DFT results

cubic Ti2FeCo [#225] was studied in DFT-r2SCAN, where its net moment equals 0.24 μB per atom.
When Cu2CdSiS4 (Pmn21) is measured, the band gap is 2.45 eV (orthorhombic). Cu2CdSiS4 [Pmn21] was studied in DFT-HSE06, where its calculated band gap equals 2.38 eV.
CsLu2CuTeSe3 [P3m1] was studied in r²SCAN+rVV10, where its bulk modulus equals 52 GPa.
trigonal Na4Sn3GeP4 [#156] was studied in r²SCAN+rVV10, where its shear modulus equals 24 GPa and its Young's modulus equals 60 GPa.
Within r²SCAN+rVV10, hexagonal RbSc12In11Ta4Se36 [#187] is found to have a share of the equilibrium shape on its main form of face of 67 %, a flatness of the equilibrium shape of 5, an elongation of the equilibrium shape of 1, a sphericity of the equilibrium shape of 0.63 and a formation energy of a 5 nm particle of -1.162 eV per atom.
hexagonal AuReN2 [#187] was studied in DFT-r2SCAN, where its energy of formation equals -0.04 eV per atom.
Within r²SCAN+rVV10, NaC [Immm] is found to have a net moment of 0.00 μB per atom.
Within DFT-r2SCAN, MgB2O4 [P21] is found to have a density of 3.15 g/cm³, an energy above competing phases of 23 meV/atom and a cohesive energy of 6.37 eV/atom.
monoclinic SrCa3Ti4O12 [#6] was studied in DFT-r2SCAN, where its energy of formation equals -3.44 eV per atom.
Within DFT-HSE06, rhombohedral MgNiAl6V6O24(AsO4)2 [#146] is found to have a calculated band gap of 2.14 eV.
Within DFT-HSE06, Cd4Al6O13 [Iba2] is found to have a calculated least direct gap of 3.15 eV and a calculated band gap with spin-orbit coupling of 3.15 eV.
Within r²SCAN+U, CoThO3 [Pnma] is found to have a largest atomic moment of 2.57 μB, a magnetisation of 0.00 T and a lead of parallel spins over the best other order of -55 meV per magnetic atom.
The (10-10) surface of Nb2WC3 [P-62m] was studied in DFT-r2SCAN, where its surface energy equals 2.68 J/m².
Within the study of a defect (r²SCAN+rVV10, against HSE06's band edges), Ge on As's site in InAs3O6 [P-1] is found to have a dopant's formation energy in mid-gap of 1.04 eV.
Within DFT (LDA), ScHfN [R3m] is found to have a net moment of 0.00 μB per atom.
triclinic Ga6Te5Se [#2] was studied in r²SCAN+rVV10, where its density equals 5.33 g/cm³, its energy above competing phases equals 7 meV/atom and its cohesive energy equals 3.24 eV/atom.